According to r²SCAN+rVV10, a shorted capacitor of wurtzite Al0.67Sc0.33N (0001) between Ti-ended TiN(111) electrodes (8 cation planes thick, ordered alloy with zigzag chains of the rarer cation, rock-salt TiN strained to fit the film, abrupt single-domain model, with Ta in place of the metal of the electrode's first plane at its top interface, polarized away from the top interface, at the interface that the polarization points toward) (remark: not checked against measurements; the electrode is strained by up to 5.6%; an electrode reconstructed) has an interplanar distance from the film's interfacial cation layer to the nearest electrode plane of 2.58 Å, an out-of-plane buckling of the electrode's atomic layer adjacent to the film of 0.28 Å, a Bader charge summed over the near half of the electrode, per interface area of 0.31 e/nm², an avg. Bader charge, outermost film N of -2.23 e and a height of the film's outermost N atom relative to its last cation plane of -0.51 Å.
At the r²SCAN+rVV10 level, a (001)-oriented ferroelectric PbTiO3 film (P4mm) sandwiched between short-circuited ruthenium-terminated RuAl(001) electrodes (16 cation planes thick, ending in TiO2 below and PbO above, CsCl-type RuAl strained to fit the film, abrupt single-domain model, polarized toward the top interface, at the interface that the polarization points away from) (remark: not checked against measurements; the electrode is strained by up to 8.0%) shows an interplanar distance from the film's interfacial cation layer to the nearest electrode plane of 2.36 Å, an out-of-plane buckling of the electrode's atomic layer adjacent to the film of 0.00 Å, a Bader charge summed over the near half of the electrode, per interface area of 3.17 e/nm², an avg. Bader charge, outermost film O of -1.14 e and a height of the film's outermost O atom relative to its last cation plane of 0.34 Å.
According to r²SCAN+rVV10, a hexagonal wurtzite ZnO(0001) slab between the Ta-terminated (111) surfaces of two TaC electrodes shorted together (8 cation planes thick, rock-salt TaC strained to fit the film, single domain, at the interface that the polarization points away from) (remark: not checked against measurements; an interface reacted) has an interplanar distance from the film's interfacial cation layer to the nearest electrode plane of 2.71 Å, an out-of-plane buckling of the electrode's atomic layer adjacent to the film of 0.00 Å, a Bader charge summed over the near half of the electrode, per interface area of 4.40 e/nm², an avg. Bader charge, outermost film O of -1.30 e and a height of the film's outermost O atom relative to its last cation plane of 0.65 Å.
At the r²SCAN+rVV10 level, a shorted capacitor of wurtzite ZnO (0001) between W(110) electrodes (8 cation planes thick, bcc W strained to fit the film, single domain, at the interface that the polarization points away from) (remark: not checked against measurements; an interface reacted) shows an interplanar distance from the film's interfacial cation layer to the nearest electrode plane of 2.47 Å, an out-of-plane buckling of the electrode's atomic layer adjacent to the film of 0.26 Å, a Bader charge summed over the near half of the electrode, per interface area of 7.24 e/nm², an avg. Bader charge, outermost film O of -1.18 e and a height of the film's outermost O atom relative to its last cation plane of 1.37 Å.
According to r²SCAN+rVV10, a w-Al0.67Sc0.33N(0001) capacitor (Pt(111) electrodes, shorted, V = 0) (8 cation planes thick, ordered alloy with zigzag chains of the rarer cation, fcc Pt strained to fit the film, abrupt single-domain model, with 1 N removed and 1 O added for each outermost cation at its top interface, polarized away from the top interface, at the interface that the polarization points away from) (remark: not checked against measurements) has an interplanar distance from the film's interfacial cation layer to the nearest electrode plane of 2.91 Å, an out-of-plane buckling of the electrode's atomic layer adjacent to the film of 0.09 Å, a Bader charge summed over the near half of the electrode, per interface area of -2.33 e/nm², an avg. Bader charge, outermost film O of -1.61 e and a height of the film's outermost O atom relative to its last cation plane of 0.26 Å.
At the r²SCAN+rVV10 level, a short-circuited Pt(111)/Hf0.5Zr0.5O2(111)/Pt(111) capacitor with the film in the ferroelectric Pca2_1 phase (6 cation planes thick, ordered alloy, fcc Pt strained to fit the film, abrupt single-domain model, polarization counted from cubic fluorite, with 1/2 O added for each outermost cation at its top interface, polarized toward the top interface, at the interface that the polarization points away from) (remark: not checked against measurements; an electrode reconstructed; the film became distorted at an interface) shows an interplanar distance from the film's interfacial cation layer to the nearest electrode plane of 3.04 Å, an out-of-plane buckling of the electrode's atomic layer adjacent to the film of 0.18 Å, a Bader charge summed over the near half of the electrode, per interface area of 0.76 e/nm², an avg. Bader charge, outermost film O of -1.20 e and a height of the film's outermost O atom relative to its last cation plane of 1.12 Å.
According to r²SCAN+rVV10, (001)-oriented polar orthorhombic Hf0.5Zr0.5O2 (space group Pca2_1) between short-circuited (110)-oriented molybdenum electrodes (8 cation planes thick, ordered alloy, bcc Mo strained to fit the film, abrupt single-domain model, polarization counted from cubic fluorite, with W in place of the metal of the electrode's first plane at its top interface, polarized away from the top interface, at the interface that the polarization points toward) (remark: not checked against measurements) has an interplanar distance from the film's interfacial cation layer to the nearest electrode plane of 2.57 Å, an out-of-plane buckling of the electrode's atomic layer adjacent to the film of 0.35 Å, a Bader charge summed over the near half of the electrode, per interface area of 0.24 e/nm², an avg. Bader charge, outermost film O of -1.26 e and a height of the film's outermost O atom relative to its last cation plane of 1.11 Å.
According to r²SCAN+rVV10, a shorted capacitor of wurtzite Al0.67Sc0.33N (0001) on Pt(111) and under Ti(0001) (8 cation planes thick, ordered alloy with zigzag chains of the rarer cation, fcc Pt and hcp Ti strained to fit the film, single domain, polarized away from the top interface, at the interface that the polarization points toward) (remark: not checked against measurements; an electrode reconstructed; an interface reacted) has an interplanar distance from the film's interfacial cation layer to the nearest electrode plane of 2.41 Å, an out-of-plane buckling of the electrode's atomic layer adjacent to the film of 0.09 Å, a Bader charge summed over the near half of the electrode, per interface area of -5.37 e/nm², an avg. Bader charge, outermost film N of -2.18 e and a height of the film's outermost N atom relative to its last cation plane of -0.49 Å.
At the r²SCAN+rVV10 level, (111)-oriented polar orthorhombic ZrO2 (space group Pca2_1) between short-circuited (0001)-oriented ruthenium electrodes (6 cation planes thick, hcp Ru strained to fit the film, abrupt single-domain model, polarization counted from cubic fluorite, with 1/2 O removed for each outermost cation at its top interface, polarized toward the top interface, at the interface that the polarization points away from) (remark: not checked against measurements) shows an interplanar distance from the film's interfacial cation layer to the nearest electrode plane of 2.87 Å, an out-of-plane buckling of the electrode's atomic layer adjacent to the film of 0.15 Å, a Bader charge summed over the near half of the electrode, per interface area of 1.22 e/nm², an avg. Bader charge, outermost film O of -1.25 e and a height of the film's outermost O atom relative to its last cation plane of 0.96 Å.
According to r²SCAN+rVV10, a short-circuited capacitor of tetragonal P4mm PbTiO3 (001) between a SrO-terminated SrRuO3(001) bottom electrode and an Ag(001) top electrode (17 cation planes thick, ending in TiO2, cubic perovskite SrRuO3 and fcc Ag strained to fit the film, abrupt single-domain model, polarized away from the top interface, reached by spontaneous reversal from the opposite polarity, at the interface that the polarization points away from) (remark: not checked against measurements; the top electrode is strained by up to 5.0%) has an interplanar distance from the film's interfacial cation layer to the nearest electrode plane of 2.57 Å, an out-of-plane buckling of the electrode's atomic layer adjacent to the film of 0.00 Å, a Bader charge summed over the near half of the electrode, per interface area of 2.16 e/nm², an avg. Bader charge, outermost film O of -1.19 e and a height of the film's outermost O atom relative to its last cation plane of 0.31 Å.
According to r²SCAN+rVV10, a shorted capacitor of polar (Pca21) ZrO2 (001) between Ti-ended TiN(111) electrodes (8 cation planes thick, rock-salt TiN strained to fit the film, abrupt single-domain model, polarization counted from cubic fluorite, with 1/2 O removed and 1/2 F added for each outermost cation at its top interface, polarized toward the top interface, at the interface that the polarization points toward) (remark: not checked against measurements; the film reconstructed here) has an interplanar distance from the film's interfacial cation layer to the nearest electrode plane of 2.62 Å, an out-of-plane buckling of the electrode's atomic layer adjacent to the film of 0.19 Å, a Bader charge summed over the near half of the electrode, per interface area of 3.84 e/nm², an avg. Bader charge, outermost film F of -0.84 e, an avg. Bader charge, outermost film O of -1.44 e and a height of the film's outermost F atom relative to its last cation plane of 0.70 Å.
At the r²SCAN+rVV10 level, the short-circuited IrO2(100)/Pca2_1-Hf0.5Zr0.5O2(001)/IrO2(100) heterostructure with each electrode terminated by its O plane (8 cation planes thick, ordered alloy, rutile IrO2 strained to fit the film, abrupt single-domain model, polarization counted from cubic fluorite, with 1 O removed for each outermost cation at its top interface, polarized toward the top interface, at the interface that the polarization points toward) (remark: not checked against measurements; some inner layers became tetragonal or distorted; an electrode reconstructed; the film reconstructed here) shows an interplanar distance from the film's interfacial cation layer to the nearest electrode plane of 1.04 Å, an out-of-plane buckling of the electrode's atomic layer adjacent to the film of 0.52 Å and a Bader charge summed over the near half of the electrode, per interface area of -8.99 e/nm².
According to r²SCAN+rVV10, (111)-oriented polar orthorhombic HfO2 (space group Pca2_1) between short-circuited (0001)-oriented ruthenium electrodes (6 cation planes thick, hcp Ru strained to fit the film, abrupt single-domain model, polarization counted from cubic fluorite, with 1/2 O removed for each outermost cation at its top interface, polarized away from the top interface, at the interface that the polarization points toward) (remark: not checked against measurements) has an interplanar distance from the film's interfacial cation layer to the nearest electrode plane of 2.79 Å, an out-of-plane buckling of the electrode's atomic layer adjacent to the film of 0.16 Å, a Bader charge summed over the near half of the electrode, per interface area of -0.86 e/nm², an avg. Bader charge, outermost film O of -1.27 e and a height of the film's outermost O atom relative to its last cation plane of 0.78 Å.
According to r²SCAN+rVV10, the short-circuited TiN(111)/Pca2_1-Hf0.5Zr0.5O2(001)/TiN(111) heterostructure with each electrode terminated by its N plane (8 cation planes thick, ordered alloy, rock-salt TiN strained to fit the film, abrupt single-domain model, polarization counted from cubic fluorite, with 1 O added for each outermost cation at its top interface, polarized toward the top interface, at the interface that the polarization points toward) (remark: not checked against measurements; an electrode reconstructed; the film reconstructed here) has an interplanar distance from the film's interfacial cation layer to the nearest electrode plane of 3.49 Å, an out-of-plane buckling of the electrode's atomic layer adjacent to the film of 1.32 Å, a Bader charge summed over the near half of the electrode, per interface area of 6.67 e/nm², an avg. Bader charge, outermost film O of -1.26 e and a height of the film's outermost O atom relative to its last cation plane of 3.74 Å.
At the r²SCAN+rVV10 level, a shorted capacitor of wurtzite Al0.86Sc0.14N (0001) between N-ended MoN(0001) electrodes (8 cation planes thick, ordered alloy with zigzag chains of the rarer cation, NiAs-type MoN strained to fit the film, abrupt single-domain model, at the interface that the polarization points away from) (remark: not checked against measurements; an electrode reconstructed) shows an interplanar distance from the film's interfacial cation layer to the nearest electrode plane of 2.08 Å, an out-of-plane buckling of the electrode's atomic layer adjacent to the film of 0.17 Å, a Bader charge summed over the near half of the electrode, per interface area of -2.62 e/nm², an avg. Bader charge, outermost film N of -1.57 e and a height of the film's outermost N atom relative to its last cation plane of 0.70 Å.
At the r²SCAN+rVV10 level, (111)-oriented polar orthorhombic Hf0.5Zr0.5O2 (space group Pca2_1) between short-circuited (0001)-oriented ruthenium electrodes (6 cation planes thick, ordered alloy, hcp Ru strained to fit the film, abrupt single-domain model, polarization counted from cubic fluorite, with Ge in place of all the outermost cations at its top interface, polarized away from the top interface, at the interface that the polarization points toward) (remark: not checked against measurements) shows an interplanar distance from the film's interfacial cation layer to the nearest electrode plane of 2.84 Å, an out-of-plane buckling of the electrode's atomic layer adjacent to the film of 0.17 Å, a Bader charge summed over the near half of the electrode, per interface area of -0.52 e/nm², an avg. Bader charge, outermost film O of -1.27 e and a height of the film's outermost O atom relative to its last cation plane of 0.82 Å.